Simulation summary

| Crystal | Symmetry | Case | expt. | Method | Remark | Result |
|---|---|---|---|---|---|---|
| VSnSe4 | P-3m1 | +2% uniaxial strain along [11-20] | - | PBE+D3(BJ) | - | density of states N(E) averaged over approximately EF ± 0.4 eV 0.487 states/eV per atom; electron spin polarization in an energy window around EF 70.36 %; largest local spin magnetic moment μ_spin 1.352 μB; total energy per atom referenced to zero strain 1.701 meV per atom; axial stress under uniaxial loading (tensile positive) 1.321 GPa |
| Mo2SSe3 | - | 2D slab, uniaxial ε = -3% along the shortest lattice translation | - | HSE06@PBE | doubtful | VBM depth below vacuum 5.33 eV |
| tetragonal Cu2TlTe2 | I4/mmm, no. 139 | (001)-plane biaxial strain: +1% | - | PET-MAD-S 1.6 (machine-learned potential) | - | cell volume per atom 25.0 A^3/atom |
| BaTiO3 | Cmcm | at 4 GPa | BaTiO3 (P4mm) at ambient pressure: Young's modulus = 110 GPa (ceramic, poled); BaTiO3 (tetragonal, P4mm) at ambient pressure: shear modulus = 67 GPa (polycrystal, 293 K, isotropic average from single-crystal data) | r2SCAN meta-GGA | - | shear modulus (VRH average) 93.89 GPa; Hill-averaged Young's modulus 238.8 GPa; relative enthalpy ΔH vs. the Pm-3m polymorph 244.8 meV per atom |